First-principles data

HSE06 on r²SCAN geometries gives an O atom (bonded to 1 In and 3 Zn; 3.77 Å from the defect) at an O vacancy (charge +2; the missing O was bonded to 4 Zn; nearest metals Zn at 1.8 Å, Zn at 1.9 Å, Zn at 2.0 Å, Zn at 2.1 Å and Zn at 3.0 Å) in amorphous InZnO_x (In/Zn = 1/3) (remark: such values missed their lab check; a learned potential made the glass) a nuclear quadrupole coupling constant C_Q of ¹⁷O of -2.69 MHz.

LAK on r²SCAN geometries gives an O atom (bonded to 1 In, 1 Ga and 1 Zn; 2.71 Å from the defect) at an O vacancy holding one H (charge -1; as H on metal; the missing O was bonded to 2 In and 2 Ga; nearest metals Ga at 1.6 Å, In at 2.1 Å, Ga at 2.2 Å, In at 2.8 Å and Zn at 3.4 Å) in amorphous In-Ga-Zn oxide (In:Ga:Zn = 3:2:1) (remark: such values missed their lab check; a learned potential made the glass; it may ionize in a larger cell; metals trap two of the electrons, and in HSE06 such forms are almost never as stable as charge +1) a nuclear quadrupole coupling constant C_Q of ¹⁷O of 5.70 MHz.